DFT results

When AgInAsCl in #156 (biaxially strained by +2% in the (0001) plane) is calculated with HSE06@PBE, the calculated energy band gap is 0.94 eV.